* pyrrole adsorbed on W(110), with half a layer of O in threefold hollows (2×1), molecular adsorption, coverage 0.88 nm⁻²: r2SCAN+rVV10 shortest bond from adsorbate C to surface W 2.81 Å, length of the shortest N-H···O H-bond, measured from the adsorbate H atom to the acceptor 2.25 Å, largest change in C–C bond distance upon adsorption 0.028 Å, largest Δd(C-N) on adsorption 0.015 Å